We ran LDA on a (001)-oriented slab of MnSe (manganese selenide) (about 10 Å thick, with Zn for the outermost Mn) and found that its average nearest-neighbor distance is 2.546 Å, its vertical height h between the lowest and highest atoms is 7.898 Å and its distance from a substituted site to the nearest host atom in the film is 2.556 Å.

When the (110) surface of MgAg2 (C2/m) (5.9 Å film) is calculated with GGA-PBE, the average nearest-neighbor distance is 2.801 Å, the film thickness t from the outermost nuclear positions is 4.638 Å and the separation of the closest pair of atoms is 2.771 Å.

When a (0001)-oriented surface of 4H-silver (4.8 Å film) is calculated with GGA-PBE, the average nearest-neighbor distance is 2.911 Å, the film thickness t from the outermost nuclear positions is 2.374 Å and the separation of the closest pair of atoms is 2.911 Å.

When a sheet of Ga3Te2S is calculated with GGA-PBE, the average nearest-neighbor distance is 2.492 Å, the vertical height h between the lowest and highest atoms is 5.235 Å, the unit-cell parameter a is 6.856 Å, the mean interatomic distance between sulfur and its 3 nearest neighbouring atoms is 2.390 Å and the mean interatomic distance between tellurium and its 3 nearest neighbouring atoms is 2.695 Å.

We ran GGA-PBE on a (010)-oriented surface of oP10-iron tetraboride (7.9 Å film) (remark: doubtful) and found that its average nearest-neighbor distance is 1.744 Å, its film thickness t from the outermost nuclear positions is 7.335 Å and its separation of the closest pair of atoms is 1.622 Å.

When a (100)-oriented slab of TiSe (titanium monoselenide) (about 10 Å thick, with S for the outermost Se) is calculated with GGA-PBEsol, the average nearest-neighbor distance is 2.429 Å, the vertical height h between the lowest and highest atoms is 9.445 Å and the distance from a substituted site to the nearest host atom in the film is 2.322 Å.

When a (10-10)-oriented surface of Mo3CrN4 (P-3m1, #164) (4.9 Å film) is calculated with GGA-PBE (remark: doubtful), the average nearest-neighbor distance is 2.044 Å, the film thickness t from the outermost nuclear positions is 4.135 Å and the separation of the closest pair of atoms is 1.927 Å.

When a (10-10)-oriented surface of niggliite (PtSn) (7.1 Å film) is calculated with r²SCAN, the average nearest-neighbor distance is 2.687 Å, the film thickness t from the outermost nuclear positions is 5.627 Å and the separation of the closest pair of atoms is 2.672 Å.

When a (110)-oriented surface of B2 nickel monoaluminide (8.1 Å film) is calculated with GGA-PBEsol, the average nearest-neighbor distance is 2.431 Å, the film thickness t from the outermost nuclear positions is 6.221 Å and the separation of the closest pair of atoms is 2.386 Å.

We ran GGA-PBEsol on a (111)-oriented slab of Pd (palladium) (about 13 Å thick, with Au for the outermost Pd) and found that its average nearest-neighbor distance is 2.740 Å, its vertical height h between the lowest and highest atoms is 11.52 Å and its distance from a substituted site to the nearest host atom in the film is 2.862 Å.

When a (100)-oriented slab of SnO2 (tin dioxide) (about 12 Å thick, with Se for the outermost O) is calculated with GGA-PBEsol, the average nearest-neighbor distance is 2.126 Å, the vertical height h between the lowest and highest atoms is 13.31 Å and the distance from a substituted site to the nearest host atom in the film is 2.538 Å.

We ran GGA-PBE on a (001)-oriented surface of BaAg2SnS4 (I222, #23) (8.3 Å film) and found that its average nearest-neighbor distance is 2.535 Å, its film thickness t from the outermost nuclear positions is 7.032 Å and its separation of the closest pair of atoms is 2.386 Å.

When a (0001)-oriented surface of Ta2MoCo9 (R-3m, #166) (12.3 Å film) is calculated with GGA-PBEsol, the average nearest-neighbor distance is 2.447 Å, the film thickness t from the outermost nuclear positions is 10.20 Å and the separation of the closest pair of atoms is 2.405 Å.

We ran GGA-PBEsol on a (001)-oriented surface of InScO3 (C2/m, #12) (19.7 Å film) and found that its average nearest-neighbor distance is 2.069 Å, its film thickness t from the outermost nuclear positions is 17.52 Å and its separation of the closest pair of atoms is 1.982 Å.

When the (11-20) surface of InAuSb2 (P3m1) (4.3 Å film) is calculated with GGA-PBEsol, the average nearest-neighbor distance is 2.662 Å, the film thickness t from the outermost nuclear positions is 3.487 Å and the separation of the closest pair of atoms is 2.618 Å.

We ran PBE+D3(BJ) on a two-dimensional (2D) nanosheet of ZrTiN2Cl2 (Pmm2, #25) (3 layers) and found that its average nearest-neighbor distance is 2.210 Å, its vertical height h between the lowest and highest atoms is 21.34 Å and its average interlayer spacing is 7.941 Å.